gas-phase dissociative ionization e⁻ + SiH3Ph → SiH2Ph⁺ + H + 2 e⁻ by ωB97M-V//ωB97X-D3(BJ) (remark: not checked against measurements) -> thermochemical threshold Eth(0 K) 10.53 eV
vapor-phase ligand metathesis of SiCl(CH3)3 with SiH2Cl2 giving SiCl2(CH3)2 and SiH2ClCH3 by r2SCAN-D4//ωB97X-D3(BJ) (remark: not checked against measurements) -> reaction enthalpy ΔHr (298 K) -12.9 kJ/mol
Co-segregated Ru(0001)/TiN(001) coincidence interface, one impurity atom per 1.01 nm², near-coincidence match of 16:11 surface cells, in-plane rotation 4.3°, misfit accommodated by straining TiN 3.1% and -0.2% by DFT (PBEsol) (remark: not checked against measurements; an idealized interface, with no sites tried inside the TiN) -> segregation energy at the preferred site with respect to the substitutional position in bulk Ru (negative = exothermic) -1.01 eV
silicon (Si) (Fd-3m), (001)[100] shear loading, all other σij = 0 by r2SCAN meta-GGA -> deformation energy (21% strain in shear) 204.9 meV atom⁻¹
SiMe3(NEt2) adsorbed on amorphous Si3N4 with 4.3 NH2 and 4.3 NH per nm², intact molecule, surface coverage 0.86 nm^-2 by r2SCAN+rVV10 (remark: not checked against measurements; one small patch, and a learned potential made the glass; the surface is metastable, as it has a lower form) -> binding energy to the surface (negative if bound) -0.80 eV
the aqueous cleavage of the Si-N bond of Si(OH)-NH at a corner of the cage Si4(NH)6, whose other corners bear H (a cluster model of silicon nitride) by HF2⁻, 3 further explicit waters, etchant at 1 mol/L, direct path with no adduct by ωB97M-V/SMD//B3LYP-D4 (remark: this method missed its lab check; ωB97M-V's Si-N barriers are far below those from measured etch rates) -> activation free energy at 25 °C (largest rise from the reactants or any earlier minimum) 37.0 kJ/mol, log₁₀(k_TST/s⁻¹) per bond (25 °C, [etchant] = 1 M) 6.3, log k2 (Eyring, per bond, k2 in M⁻¹ s⁻¹, 25 °C, infinite dilution) 6.3
gaseous In(CF3), name: (trifluoromethyl)indium by ωB97M-V//ωB97X-D3(BJ) -> E(cation//cation) − E(cation//neutral) -0.68 eV, anion energy change on optimisation from the neutral molecule's geometry -0.07 eV
amorphous-phase GeS2, one H2 molecule, at the bottleneck of one simulation cell, within a ring of 9 Ge and 8 S, centered 2.37 Å from the nearest atom of the unperturbed glass, shortest contact H···S 2.49 Å by PBE0-D3(BJ) on r2SCAN+rVV10 geometries (remark: not checked against measurements; a learned potential made the glass; the top is approximate, as no saddle converged) -> permeation barrier (highest point on the lowest-barrier path through the glass, relative to the free gas) 0.23 eV, diffusion activation energy ED (maximum along the most favourable pathway through the glass, measured from the most stable site) 0.36 eV
GaN (wurtzite), Gd content 16.7% of cation sites, film orientation (0001), 0% biaxial strain, Ga40Gd8N48 simulation cell, one quasi-random structure by DFT-LDA (remark: not checked against measurements) -> static dielectric constant perpendicular to c at fixed strain 11.06, static dielectric constant parallel to c at constant strain, ε∥^S 12.90
amorphous ZrO2/amorphous SiO2 heterostructure, O atom (bonded to 3 Zr at 2.04 to 2.13 Å; 5.3 Å into the amorphous ZrO2 from the interface) in a stack by r2SCAN ΔSCF on HSE06 geometries (remark: atoms' shifts narrowly missed their lab check; one small model of the interface) -> ΔBE(O 1s) vs. the amorphous ZrO2 interior mean 0.27 eV
a bilayer of α-In2Se3-type Ga2S3 (fourfold side down) on α-In2Se3-type Ga2S3 (fourfold side up) in AcBbA BaAcB stacking, sites lettered from the bottom, anions in capitals by optB86b-vdW (remark: not checked against measurements) -> interlayer C-mode frequency (rigid-layer approximation) 14.5 1/cm, rigid-layer breathing mode frequency 28.7 1/cm
the third transition state in the aqueous cleavage of the Si-N bond of Si(NHSiH3)2(OH)-NHSiH3 (a cluster model of silicon nitride) by HF2⁻, 3 further explicit waters, etchant at 1 mol/L, associative path; at this point: Si-N breaks by B3LYP-D4/C-PCM -> silicon–nitrogen separation along the bond to the leaving group 2.543 Å, imaginary frequency magnitude 110 1/cm
single gas-phase pair of neutral N and Pb atoms, lowest-energy electronic state found by scalar-relativistic r2SCAN -> HOMO eigenvalue at an interatomic distance of 1.1 Å -2.95 eV, HOMO eigenvalue at an interatomic distance of 1.2 Å -3.86 eV, HOMO eigenvalue at an interatomic distance of 1.3 Å -4.73 eV, HOMO eigenvalue at an interatomic distance of 1.4 Å -5.45 eV, HOMO eigenvalue at an interatomic distance of 1.5 Å -6.01 eV, HOMO eigenvalue at an interatomic distance of 1.6 Å -6.45 eV
dissociation of BBrI into BI and Br in the gas phase by ωB97M-V//ωB97X-D3(BJ) (remark: not checked against measurements) -> dissociation energy at 0 K 2.81 eV
Ce-doped InGaZnO4 (R3m, 25% of Ga sites substituted, 3.1×10²¹ cm⁻³), Ga and Zn on separate crystal planes, periodically arranged neutral dopants, cell fixed to the undoped r2SCAN one, spin-orbit interaction omitted by LAK on r2SCAN geometries (remark: not checked against measurements; dopant states pin the Fermi level, so the carrier count is an estimate) -> host-core-aligned shift of the valence band maximum (VBM) with doping -0.035 eV, VBM spectral weight 88 %, fraction of the valence band edge state on cerium 0.4 %, VBM spin splitting (minority − majority) 0.005 eV, conduction-band shift ΔEc relative to the undoped crystal, aligned at the host cores 0.089 eV, unfolded spectral weight of the conduction band minimum 59 %
amorphous oxide of In and Ga in the atomic ratio 1:1, O atom (bonded to 2 In and 1 Ga; 2.46 Å from the defect) at an O vacancy holding one H (charge -1; as H on metal; the missing O was bonded to 1 In and 2 Ga; nearest metals In at 1.5 Å, Ga at 1.7 Å, Ga at 2.7 Å, Ga at 3.5 Å and In at 3.7 Å) by HSE06 on r2SCAN geometries (remark: such values missed their lab check; a learned potential made the glass; metals trap two of the electrons, and in HSE06 such forms are almost never as stable as charge +1) -> C_Q (e²qQ/h) of ¹⁷O 4.82 MHz
underdense amorphous InGaZnO4 of density 5.24 g/cm³, Ga atom (with a share of the trapped electrons; neighbours O at 1.84, 1.88 and 1.89 Å; nearest metal Zn at 2.56 Å; 1.67 Å from the defect) at an O vacancy holding one H (charge -1; as H on metal; the missing O was bonded to 1 Ga and 2 Zn; nearest metals Zn at 1.3 Å, Zn at 1.6 Å, Ga at 1.7 Å, In at 3.1 Å and Zn at 3.5 Å) by r2SCAN meta-GGA (remark: such values missed their lab check; a learned potential made the glass; metals trap two of the electrons, and in HSE06 such forms are almost never as stable as charge +1) -> gallium-71 quadrupolar coupling C_Q -8.0 MHz, quadrupolar asymmetry 0.56
molybdenum (Mo) (Im-3m), stretched along [210], otherwise unconstrained by r2SCAN meta-GGA -> transverse strain ε⊥ orthogonal to [001] and the load under an applied tensile strain of 1% -0.4 %, transverse strain ε⊥ orthogonal to [001] and the load under an applied tensile strain of 2.5% -1.0 %, transverse strain ε⊥ orthogonal to [001] and the load under an applied tensile strain of 5% -1.8 %, transverse strain ε⊥ orthogonal to [001] and the load under an applied tensile strain of 7.5% -2.7 %, transverse strain ε⊥ orthogonal to [001] and the load under an applied tensile strain of 10% -3.6 %, transverse strain ε⊥ orthogonal to [001] and the load under an applied tensile strain of 12.5% -4.5 %
α-cristobalite SiO2(101) at a single-silanol coverage of 4.9 groups/nm², etch step (*O)3GeF + H2O(g) → (*O)2GeF(OH) + *OH (H2O breaking the Ge-O back bond; Ge in place of the reacting Si atom), 1.63 nm² surface cell by transition-state theory on r2SCAN+rVV10 (remark: this method missed its lab check on barriers; a higher saddle may lie on the way) -> log10(r/s⁻¹) for barrier crossing per vacant site from the gas at 1 Torr and 250 °C -3.8, log10(r/s⁻¹) for barrier crossing per vacant site from the gas at 1 Torr and 600 °C -1.5, log10 of the forward rate constant (s⁻¹) at 25 °C, starting from the adsorbed reactant -8.6, log10 of the forward rate constant (s⁻¹) at 250 °C, starting from the adsorbed reactant 0.2, log10 of the forward rate constant (s⁻¹) at 600 °C, starting from the adsorbed reactant 4.8
atomic H adsorbed on bare monoclinic HfO2(001), coverage 0.95 per nm² by ωB97M-V//r2SCAN+rVV10 (remark: not checked against measurements; the surface is metastable, as it has a lower form) -> binding energy to the surface (negative if bound) -1.41 eV, adsorption energy E_ads, with ½ E(H2) as the adsorbate reference 0.94 eV
SiH3SiH2SiH2(ads) → SiH3SiH2(ads) + SiH2(ads) on TaSi2(10-12) with Si termination by harmonic transition-state theory on RPBE//rev-vdW-DF2 -> log10 k_fwd (s⁻¹) at 200 °C 7.1, log10 k_fwd (s⁻¹) at 300 °C 8.2, log10 k_fwd (s⁻¹) at 400 °C 8.9, log10 of the reverse rate constant in s⁻¹ at 300 °C, per site at unit coverages 3.5
Si(001) with an overlayer of SiO2 (model 2), Si atom (bonded to 1 O at 1.66 Å, 1 N at 1.70 Å and 2 Si at 2.35 to 2.37 Å; bonded to the added N; 2.7 Å into the Si from the interface) at a regular Si-Si bond with added NH (charge 0; 1.4 Å into the Si from the interface) in a stack by PBEsol ΔSCF on HSE06 geometries (remark: atoms' shifts narrowly missed their lab check; one small model of the interface; the frozen core made Si's shifts 12% too large in test molecules) -> Si 2p binding energy shift with respect to the same atom without the defect 0.31 eV, Si 2p binding-energy shift excluding final-state screening, vs. the same atom with no defect -0.06 eV, Si 2p ΔBE, final-state part (with defect minus without, same atom) 0.37 eV
BCl2 adsorbate on Ru(0001) by rev-vdW-DF2 (remark: some starts fell apart, so it may be short-lived) -> d(Cl_ads–Ru_surf), shortest 2.49 Å, d(B_ads–Ru_surf), shortest 2.08 Å, internal Cl-B bond length of the adsorbate 1.89 Å
an isolated pair of neutral S and Pt atoms, lowest electronic state found, relative to the separate atoms by scalar-relativistic LDA (remark: not checked against measurements; lacks spin-orbit coupling, which matters here) -> interatomic potential at 1 Å 124.1 eV, interatomic potential at 1.1 Å 74.08 eV, interatomic potential at 1.2 Å 43.48 eV, interatomic potential at 1.3 Å 24.34 eV, interatomic potential at 1.4 Å 12.19 eV, interatomic potential at 1.5 Å 4.482 eV
amorphous In-Ga-Zn oxide (In:Ga:Zn = 3:1:2), O atom (bonded to 1 In and 2 Zn; 3.65 Å from the defect) at an O vacancy holding one H (charge +1; as H on metal; the missing O was bonded to 1 In, 1 Ga and 2 Zn; nearest metals Ga at 1.7 Å, In at 2.2 Å, Zn at 2.9 Å, Zn at 3.0 Å and Zn at 3.0 Å) by r2SCAN meta-GGA (remark: not checked against measurements; a learned potential made the glass; includes a lasting rearrangement of the glass; without the cell's charged background, about 0.2 eV higher per unit of positive charge; with the core hole its sign may differ) -> initial-state O 1s core-level binding energy shift relative to the O average in the defect-free film -0.49 eV, initial-state oxygen 1s core-electron binding energy minus that of the same atom without the defect -0.03 eV
HfO2 (polar orthorhombic Pca2₁) doped with Be on 3.12% of the cation sublattice and charge-balanced by vacancies on 1.56% of O sites, σ = 0, Hf31BeO63 SQS (one configuration), lowest path found for P reversal of 32 f.u., no constraint on the path by r2SCAN meta-GGA (remark: not checked against measurements) -> ferroelectric switching barrier 46.0 meV per formula unit
loss of one H atom from adsorbed CH3CH2CH2 to the Co(0001) surface, leaving CH3CHCH2* and H* by r2SCAN+rVV10//rev-vdW-DF2 (remark: not checked against measurements) -> energy change of the surface reaction, each species adsorbed on its own -0.37 eV
perovskite SrTiO3 with 1 La for Sr and 1 Al for Ti in 4 formula units, lowest arrangement found, (001) film clamped to the lattice of SrRuO3, space group P1, pseudocubic axes a ≤ b by PBEsol on r2SCAN+rVV10 geometries (remark: not checked against measurements; for one orientation of the dopants) -> site-averaged aa component of the Ti Born effective charge tensor 6.47 e, average Born effective charge of Ti along the b axis 6.32 e, mean titanium Born dynamical charge along c 6.59 e, site-averaged aa component of the Al Born effective charge tensor 3.90 e, average Born effective charge of Al along the b axis 3.93 e, mean aluminum Born dynamical charge along c 3.99 e
CH2NH(ads) → CH2(ads) + NH(ads) on Al3Ta(110) with Al termination by RPBE//rev-vdW-DF2 (remark: not checked against measurements) -> energy change of the surface reaction, each species adsorbed on its own -0.92 eV
elementary step IrH(PF3)* → IrH* + PF3* on Si-terminated IrSi(011) (b < a < c setting) by optB88-vdW//rev-vdW-DF2 (remark: the same calculation in rev-vdW-DF2 missed its lab check; a much lower path may exist; only an estimate, as no saddle converged) -> activation energy from the adsorbed reactant 1.89 eV
a stack of MoSe2, MoSe2 and WSe2 (bottom to top) in AbA CaC AcA stacking, sites lettered from the bottom, anions in capitals, strained to a common lattice by rev-vdW-DF2 (remark: not checked against measurements) -> Ev vs. top-surface vacuum level -5.204 eV, E_CBM − E_vac (top side) -4.164 eV
Zn/Hf co-substituted wurtzite Al0.75Sc0.25N with cation-site fractions of 8.33% Zn and 8.33% Hf, fully relaxed, single Al28Sc12Hf4Zn4N48 SQS by DFT-LDA (remark: not checked against measurements) -> a lattice parameter 3.265 Å, lattice constant c 4.939 Å